Calculated properties

crystal & space group & theory & remark & result \\
\hline
6R-CaSi2 & R-3m & HSE06 + SOC & - & undoped conductivity over relaxation time (a, 300 K) 160 ×10¹⁸ per Ω m s; undoped conductivity over relaxation time (a, 600 K) 150 ×10¹⁸ per Ω m s; undoped conductivity over relaxation time (a, 900 K) 150 ×10¹⁸ per Ω m s; undoped conductivity over relaxation time (c, 300 K) 110 ×10¹⁸ per Ω m s; undoped conductivity over relaxation time (c, 600 K) 110 ×10¹⁸ per Ω m s; undoped conductivity over relaxation time (c, 900 K) 110 ×10¹⁸ per Ω m s \\
lead dioxide & C2/m, no. 12 & r2SCAN + SOC & The undoped crystal's own electrons and holes change the coefficient by 10 μV/K or more up to 10¹⁹ per cm³ at 300 K, up to 10²⁰ at 600 K and up to 10²¹ at 900 K, and the second set's often at heavier doping and lower temperature too. Those values, of which some even have their sign reversed, hang on the gap, and on giving electrons and holes the same relaxation time. r2SCAN usually makes a gap too narrow. HSE06 gives these bands a gap of 0.77 eV & undoped conductivity over relaxation time (best conducting, 300 K) 0.45 ×10¹⁸ per Ω m s; undoped conductivity over relaxation time (best conducting, 600 K) 2.8 ×10¹⁸ per Ω m s; undoped conductivity over relaxation time (best conducting, 900 K) 6.2 ×10¹⁸ per Ω m s; undoped conductivity over relaxation time (second, 300 K) 0.37 ×10¹⁸ per Ω m s; undoped conductivity over relaxation time (second, 600 K) 2.5 ×10¹⁸ per Ω m s; undoped conductivity over relaxation time (second, 900 K) 6.1 ×10¹⁸ per Ω m s \\
BiS$_3$Sb & Pnma, no. 62 & HSE06 + SOC & - & undoped conductivity over relaxation time (900 K) 0.0023 ×10¹⁸ per Ω m s \\
Ba$_2$Bi$_2$Ca & Cmc2$_1$, no. 36 & r2SCAN + SOC & The undoped crystal's own electrons and holes change the coefficient by 10 μV/K or more up to 10¹⁸ per cm³ at 900 K, and the second set's often at heavier doping and lower temperature too. Those values hang on the gap, and on giving electrons and holes the same relaxation time. r2SCAN usually makes a gap too narrow. HSE06 gives these bands a gap of 0.95 eV & undoped conductivity over relaxation time (600 K) 0.0013 ×10¹⁸ per Ω m s; undoped conductivity over relaxation time (900 K) 0.033 ×10¹⁸ per Ω m s \\
InPPd$_5$ & P4/mmm, no. 123 & r2SCAN + SOC & The undoped crystal's own electrons and holes change the coefficient by 10 μV/K or more up to 10²¹ per cm³ at 300 K, up to 10²¹ at 600 K and up to 10²¹ at 900 K, and the second set's often at heavier doping and lower temperature too. Those values, of which some even have their sign reversed, hang on the overlap, and on giving electrons and holes the same relaxation time. r2SCAN can close a real gap & undoped conductivity over relaxation time (a, 300 K) 200 ×10¹⁸ per Ω m s; undoped conductivity over relaxation time (a, 600 K) 200 ×10¹⁸ per Ω m s; undoped conductivity over relaxation time (a, 900 K) 210 ×10¹⁸ per Ω m s; undoped conductivity over relaxation time (c, 300 K) 300 ×10¹⁸ per Ω m s; undoped conductivity over relaxation time (c, 600 K) 300 ×10¹⁸ per Ω m s; undoped conductivity over relaxation time (c, 900 K) 300 ×10¹⁸ per Ω m s \\
NbPt$_2$Sn$_2$Y & Pmn2$_1$, no. 31 & r2SCAN + SOC & The undoped crystal's own electrons and holes change the coefficient by 10 μV/K or more up to 10¹⁸ per cm³ at 600 K and up to 10¹⁹ at 900 K, and the second set's often at heavier doping and lower temperature too. Those values, of which some even have their sign reversed, hang on the gap, and on giving electrons and holes the same relaxation time. HSE06 gives these bands a gap of 0.93 eV & undoped conductivity over relaxation time (c, 300 K) 1.4e-05 ×10¹⁸ per Ω m s; undoped conductivity over relaxation time (c, 600 K) 0.019 ×10¹⁸ per Ω m s; undoped conductivity over relaxation time (c, 900 K) 0.25 ×10¹⁸ per Ω m s \\
CuSnTm & P6$_3$/mmc, no. 194 & DFT-HSE06 & - & undoped conductivity over relaxation time (a, 300 K) 330 ×10¹⁸ per Ω m s; undoped conductivity over relaxation time (a, 600 K) 330 ×10¹⁸ per Ω m s; undoped conductivity over relaxation time (a, 900 K) 330 ×10¹⁸ per Ω m s; undoped conductivity over relaxation time (c, 300 K) 140 ×10¹⁸ per Ω m s; undoped conductivity over relaxation time (c, 600 K) 150 ×10¹⁸ per Ω m s; undoped conductivity over relaxation time (c, 900 K) 150 ×10¹⁸ per Ω m s \\
BaCuSe$_3$Y & Cmcm, no. 63 & HSE06 + SOC & - & undoped conductivity over relaxation time (a, 900 K) 0.00019 ×10¹⁸ per Ω m s; undoped conductivity over relaxation time (b, 900 K) 9.1e-05 ×10¹⁸ per Ω m s; undoped conductivity over relaxation time (c, 900 K) 9.6e-05 ×10¹⁸ per Ω m s \\
LaRhC2 & P41 & r2SCAN + SOC & The undoped crystal's own electrons and holes change the coefficient by 10 μV/K or more up to 10²⁰ per cm³ at 300 K, up to 10²⁰ at 600 K and up to 10²¹ at 900 K, and the second set's often at heavier doping and lower temperature too. Those values hang on the gap, and on giving electrons and holes the same relaxation time. r2SCAN can close a real gap. HSE06 gives these bands a gap of 0.19 eV & undoped conductivity over relaxation time (300 K) 3.5 ×10¹⁸ per Ω m s; undoped conductivity over relaxation time (600 K) 9.2 ×10¹⁸ per Ω m s; undoped conductivity over relaxation time (900 K) 16 ×10¹⁸ per Ω m s \\
N$_4$Sr$_4$Zr & P$\bar{1}$, no. 2 & HSE06 + SOC & - & undoped conductivity over relaxation time (900 K) 0.00014 ×10¹⁸ per Ω m s \\
antimony selenide & Fdd2, no. 43 & r2SCAN + SOC & The undoped crystal's own electrons and holes change the coefficient by 10 μV/K or more up to 10¹⁸ per cm³ at 300 K, up to 10¹⁹ at 600 K and up to 10²⁰ at 900 K, and the second set's often at heavier doping and lower temperature too. Those values, of which some even have their sign reversed, hang on the gap, and on giving electrons and holes the same relaxation time. r2SCAN usually makes a gap too narrow. HSE06 gives these bands a gap of 0.39 eV & undoped conductivity over relaxation time (a, 300 K) 0.011 ×10¹⁸ per Ω m s; undoped conductivity over relaxation time (a, 600 K) 0.28 ×10¹⁸ per Ω m s; undoped conductivity over relaxation time (a, 900 K) 1.5 ×10¹⁸ per Ω m s; undoped conductivity over relaxation time (b, 300 K) 0.094 ×10¹⁸ per Ω m s; undoped conductivity over relaxation time (b, 600 K) 1.7 ×10¹⁸ per Ω m s; undoped conductivity over relaxation time (b, 900 K) 6.3 ×10¹⁸ per Ω m s \\
Al$_2$As$_4$Ba$_2$Sr & C2/m, no. 12 & HSE06 + SOC & - & undoped conductivity over relaxation time (best conducting, 600 K) 0.0070 ×10¹⁸ per Ω m s; undoped conductivity over relaxation time (best conducting, 900 K) 0.16 ×10¹⁸ per Ω m s; undoped conductivity over relaxation time (second, 600 K) 0.0032 ×10¹⁸ per Ω m s; undoped conductivity over relaxation time (second, 900 K) 0.063 ×10¹⁸ per Ω m s; undoped conductivity over relaxation time (third, 600 K) 0.0013 ×10¹⁸ per Ω m s; undoped conductivity over relaxation time (third, 900 K) 0.024 ×10¹⁸ per Ω m s \\